Computed values

Formula	Symmetry	Case	Functional	Remark	Result
Pd2TiZn	No. 139	-	PBEsol+DMFT	-	maximum dynamically screened moment of a d shell in the paramagnetic state 0.248 μB; largest instantaneous d-shell moment m_inst 1.661 μB; mass enhancement factor 1.209
CHfNNb	No. 123	-	BEEF-vdW	-	mean density of states in a window of roughly ±0.2 eV centred on EF 0.376 states/eV per atom; average Fermi velocity 7.507 10⁵ m/s
Au2Ni2SbSn	No. 107	-	DFT-PBEsol	-	elastic tensor component C33 210.7 GPa; elastic tensor component C44 23.76 GPa; νH 0.387; polycrystalline longitudinal elastic wave velocity vl 3.677 km s⁻¹; shear sound speed (polycrystalline) 1.580 km s⁻¹; Debye temperature ΘD from the average sound velocity 205.9 K
Cd2O4Pt	No. 55	fixed Ca2PtO4 cell	revM11	-	computed band gap Eg 7.67 eV
BiCl6Cs2Li	No. 225	-	rSCAN	doubtful: it includes the strain energy of another functional's geometry	enthalpy of formation -1.84 eV atom⁻¹
LaLiPtSn	No. 216	-	DFT-r2SCAN	-	crystal density 9.123 g/cm3; mean nearest-neighbour distance 3.006 angstrom; lattice parameter a 6.943 angstrom; avg. NN distance at the La site (8 neighbors) 3.006 angstrom
ordered Ta0.75Nb0.25W0.5Mo0.5	No. 25	-	DFT-PBEsol	-	Debye temperature ΘD from the average sound velocity 312.4 K
Mg2Sn2Se3Te	Cm	-2% biaxial strain in the (100) plane	DFT-PBEsol	without LO-TO splitting	highest Γ-point phonon frequency 242 cm-1
CdSn2I3Br3	Cm	-	DFT-HSE06	doubtful: it includes the strain energy of another functional's geometry	enthalpy of formation -0.77 eV atom⁻¹
In2GaF5	I4mm	-1% uniaxial strain along [110]	G0W0+BSE	-	RI at 589 nm (incl. excitons) 1.903
Rb2InScS4	P-3m1	-	DFT-r2SCAN	-	enthalpy of formation -1.57 eV atom⁻¹
ordered BaS0.25Se0.75	No. 166	-	DFT-PBEsol	-	mh* (harmonic average over directions) 0.490 m_e; shear modulus (VRH average) 23.50 GPa; isotropic Young's modulus in the Voigt–Reuss–Hill (VRH) scheme 59.34 GPa; elastic tensor component C11 71.19 GPa; elastic tensor component C12 22.98 GPa
O4SiTi	No. 216	+1.5% biaxial strain parallel to (001)	DFT-PBEsol	-	cell volume per atom 20.7 Å³ per atom
GeNO2Y	No. 74	-	DFT-HSE06	-	cell volume per atom 10.6 Å³ per atom
FeCuS	P4/nmm	-	DFT-PBEsol	doubtful	mean density of states in a window of roughly ±0.2 eV centred on EF 0.415 states/eV per atom; νH 0.304
ordered Cs0.5Rb0.5F	No. 123	-	PET-MAD-S 1.6+D3(BJ) (machine-learned potential)	-	elastic tensor component C44 3.75 GPa; νH 0.341